Calculated properties

compound & symmetry & case & functional & remark & result \\
\hline
MgP4O11 & P21/c & electrons & HSE06 + spin-orbit coupling & - & thermoelectric power (TEP) at 300 K with doping of 1e+18 per cubic centimetre -418 uV/K; thermoelectric power (TEP) at 300 K with doping of 1e+19 per cubic centimetre -226 uV/K; thermoelectric power (TEP) at 300 K with doping of 1e+20 per cubic centimetre -75 uV/K \\
tetragonal Au$_2$CaO$_4$ & I4$_1$/a, no. 88 & positive charge carriers (holes) & HSE06 + spin-orbit coupling & - & thermoelectric power (TEP) at 300 K with doping of 1e+18 per cubic centimetre 638 uV/K; thermoelectric power (TEP) at 300 K with doping of 1e+19 per cubic centimetre 440 uV/K; thermoelectric power (TEP) at 300 K with doping of 1e+20 per cubic centimetre 248 uV/K; thermoelectric power (TEP) at 300 K with doping of 1e+21 per cubic centimetre 100 uV/K \\
tetragonal AlCu$_2$BSe$_4$ & I-4, no. 82 & conduction electrons & HSE06 + spin-orbit coupling & - & thermoelectric power (TEP) at 300 K with doping of 1e+18 per cubic centimetre -396 uV/K; thermoelectric power (TEP) at 300 K with doping of 1e+19 per cubic centimetre -213 uV/K; thermoelectric power (TEP) at 300 K with doping of 1e+20 per cubic centimetre -85 uV/K; thermoelectric power (TEP) at 300 K with doping of 1e+21 per cubic centimetre -51 uV/K \\
orthorhombic ZrP$_2$ & Pnma, no. 62 & conduction electrons & HSE06 + spin-orbit coupling & - & thermoelectric power (TEP) at 300 K with doping of 1e+18 per cubic centimetre -1 uV/K; thermoelectric power (TEP) at 300 K with doping of 1e+19 per cubic centimetre -1 uV/K \\
hexagonal MgO & P6$_3$/mmc, no. 194 & positive charge carriers (holes) & HSE06 + spin-orbit coupling & - & thermoelectric power (TEP) at 300 K with doping of 1e+18 per cubic centimetre 668 uV/K; thermoelectric power (TEP) at 300 K with doping of 1e+19 per cubic centimetre 470 uV/K; thermoelectric power (TEP) at 300 K with doping of 1e+20 per cubic centimetre 276 uV/K; thermoelectric power (TEP) at 300 K with doping of 1e+21 per cubic centimetre 116 uV/K \\
grumiplucite (HgBi$_2$S$_4$) & - & conduction electrons & r²SCAN + spin-orbit coupling & The undoped crystal's own electrons and holes change the coefficient by 10 μV/K or more up to 10¹⁸ per cm³ at 900 K, and the second set's often at heavier doping and lower temperature too. Those values hang on the gap, and on giving electrons and holes the same relaxation time. r2SCAN usually makes a gap too narrow. HSE06 gives these bands a gap of 1.35 eV & thermoelectric power (TEP) at 300 K with doping of 1e+21 per cubic centimetre -1 uV/K \\
SrGa12O19 & P63/mmc & holes & r²SCAN + spin-orbit coupling & - & thermoelectric power (TEP) at 300 K with doping of 1e+18 per cubic centimetre 618 uV/K; thermoelectric power (TEP) at 300 K with doping of 1e+19 per cubic centimetre 420 uV/K; thermoelectric power (TEP) at 300 K with doping of 1e+20 per cubic centimetre 229 uV/K; thermoelectric power (TEP) at 300 K with doping of 1e+21 per cubic centimetre 111 uV/K \\
hexagonal BiAgSr & P6$_3$/mmc, no. 194 & positive charge carriers (holes) & r²SCAN + spin-orbit coupling & The undoped crystal's own electrons and holes change the coefficient by 10 μV/K or more up to 10¹⁹ per cm³ at 300 K, up to 10²⁰ at 600 K and up to 10²⁰ at 900 K, and the second set's often at heavier doping and lower temperature too. Those values, of which some even have their sign reversed, hang on the overlap, and on giving electrons and holes the same relaxation time. r2SCAN can close a real gap & thermoelectric power (TEP) at 300 K with doping of 1e+19 per cubic centimetre -31 uV/K \\